DFT results

CuGaSiO4 (space group Cc) by DFT-r2SCAN → lowest optical-branch frequency at the BZ center (negative for an imaginary mode) 79.98 cm-1